According to DD-RSH-CAM, a cadmium-for-antimony substitution in BiSbTe3 (P2/m) (ordered phase of the alloy) has a nearest-neighbour Cd–Te distance, charge state -1 of 2.96 angstrom and an off-centre displacement of the Cd atom at charge -1 of 0.11 angstrom.